Calculated properties

Formula  Space group  System  Functional  Remark  Result
NiAl  Pm-3m, cubic  in compression along [100], other stresses relaxed  RPBE  past the first instability in r2SCAN  true compressive stress at 12% compression 23.8 GPa; true compressive stress at 14% compression 32.7 GPa; true compressive stress at 16% compression 44.0 GPa; true compressive stress at 18% compression 57.7 GPa; true compressive stress at 20% compression 73.9 GPa; true compressive stress at 22% compression 92.3 GPa
wurtzite GaN doped with 16.7% In on the cation sites  -  (0001) film at +2% biaxial strain, one quasi-random Ga40In8N48 cell  LDA  not checked against measurements  c-axis longitudinal speed of sound under open-circuit conditions 7.35 km s⁻¹
hydroxylated wurtzite ZnO(0001) with 5.6 bridging OH per nm², after adsorbing 7.4 HCl per nm²  -  reaction HCl(g) → HCl(surface, split or whole), 1.08 nm² cell  rev-vdW-DF2//r2SCAN+rVV10  not checked against measurements; a rebuilt layer, which a real surface needn't reach; the polar slab has an unscreened field  mean ΔE_rxn from zero up to this coverage -1.46 eV; average reaction energy from 5.6 per nm² to this coverage -0.29 eV
a-InGaZnO (In:Ga:Zn = 1:2:1)  -  Ga atom (neighbours O at 1.82, 1.83 and 1.87 Å; nearest metal Ga at 2.95 Å; 1.88 Å from the defect) at an O vacancy (charge +1; the missing O was bonded to 3 Ga; nearest metals Ga at 1.7 Å, Ga at 1.9 Å, Ga at 2.6 Å, Ga at 3.4 Å and Zn at 3.4 Å)  HSE06 on r2SCAN geometries  a learned potential made the glass; this form is never the stable one in HSE06  s contribution to the local spin moment in the PAW sphere 0.054 electrons; p-electron spin moment of the atom within its PAW sphere 0.079 electrons; spin-up minus spin-down d occupation in the atom's PAW sphere 0.012 electrons
the reaction OSiO* → SiO* + O* on Co/Si-terminated CoSi(100)  -  -  r2SCAN+rVV10//rev-vdW-DF2  the same calculation in rev-vdW-DF2 missed its lab check; the slab's lower magnetic state isn't used  E_a from the adsorbed reactant 0.96 eV
bare CaO(100)  -  reaction Ca(Me2amd)2* + 2 H* (on O) → Ca vacancy holding 2 H + Ca(Me2amd)2(g) (Me2amd = N,N'-dimethylacetamidinate) at a top Ca atom (originally bonded to 5 O), 1.37 nm² cell  rev-vdW-DF2//r2SCAN+rVV10  not checked against measurements; a state may be metastable  desorption energy (E_des) of the etch product 3.44 eV
bixbyite In2O3  -  Zn_In defect, charge 0, spin 1/2, on the In site with 6 O at a mean 2.19 Å, about C2 symmetry, nucleus: O with 1 Zn at 2.10 Å and 3 In at 2.22 to 2.42 Å, with the most spin, mean of 2 alike  r2SCAN on HSE06 geometries  a lower, rearranged state exists  C_Q(¹⁷O) -6.70 MHz; ∫(ρ↑ − ρ↓) dV over the atom's Voronoi cell 0.387 electrons
a single Ru adatom on Ir(111)  -  -  PBEsol  the same calculation in r2SCAN+rVV10 missed its lab check on metal adatoms; functionals disagree on its spin  ΔE_ads from the free atom (negative = exothermic) -5.672 eV
gas-phase dissociative ionization e⁻ + SeCl(NEtMe) → Se(NEtMe) + Cl⁺ + 2 e⁻  -  -  CCSD(T)//ωB97X-D3(BJ)  not checked against measurements  E_th (thermochemical, 0 K) 15.45 eV
Si-terminated TiSi(210) (lattice constants b < c < a) with adsorbed CH3CH2CHC  -  -  rev-vdW-DF2  -  Bader charge on the adsorbate (net) -1.29 e; work-function difference between the surface with and without the adsorbate, one adsorbate per 0.97 nm² -0.48 eV; highest unscaled harmonic adsorbate frequency ω_max 3019 cm^-1
cation-codoped polar orthorhombic ZrO2 containing Mg (3.12% of cation sites) and Nb (6.25% of cation sites)  -  stress-free, one quasi-random Zr29Nb2MgO64 cell, single domain, axis 1 the long one and 3 along the polarization as counted from fluorite  r²SCAN  not checked against measurements  second-order elastic constant C44 83 GPa; second-order elastic constant C55 78 GPa; second-order elastic constant C66 115 GPa
zinc-blende GaAs  F-43m, cubic  Ge_As defect, charge -1  r²SCAN  such values missed their lab check; one k-point can split like atoms by about 0.3 eV  initial-state E_B(defective) − E_B(pristine) for As 3d, averaged over 11 atoms 4.0 Å from the defect center -0.27 eV
aqueous reaction CH3COOH + Al(OH)2(NHAl(OH)2(H2O))(H2O) → Al(OH)2(OC(O)(CH3))(H2O) + Al(OH)2(NH2)(H2O)  -  undissociated molecules at 1 mol/L in pure water, no explicit solvent  r2SCAN-D4/SMD//B3LYP-D4  checked against only a few measurements  Δ_rG(25 °C) -44.0 kJ/mol
conversion of CH* + O* to OH* + C* on the Ru(0001) slab  -  -  r2SCAN+rVV10//rev-vdW-DF2  not checked against measurements  ΔE_r (each adsorbed species calculated separately) 0.77 eV
non-crystalline Al2O3 with 7.2 surface OH groups per square nanometer  -  reaction Mo(MeCp)(CO)2(NO) → Mo(MeCp)(CO)(NO)* + CO (Mo(MeCp)(CO)2(NO) = dicarbonyl(methylcyclopentadienyl)(nitrosyl)molybdenum) at a full inhibitor layer of bis(dimethylamino)dimethylsilane (bound by SiMe2(NMe2)2 + H* → SiC4H12N* + C2H7N; 1.8 per nm²), 1.11 nm² cell  rev-vdW-DF2//r2SCAN+rVV10  not checked against measurements; an unconfirmed saddle; one patch of a glass that a learned potential made; the slab has a lower form  E_TS relative to the separated reactants 1.64 eV; surface reaction barrier starting from the adsorbed state 2.17 eV; transition-state destabilization by the inhibitor (positive if raised), inhibited minus uninhibited surface at their respective best sites 1.29 eV
loss of H⁺ from the neutral complex [ZrCl3(OH)(H2O)2] to give [ZrCl3(OH)2(H2O)]⁻ in water  -  -  ωB97M-V/C-PCM//B3LYP-D4 with no outer waters and a literature proton hydration energy  the same calculation in ωB97M-V/SMD missed its lab check  pK_a at 25 °C -2.9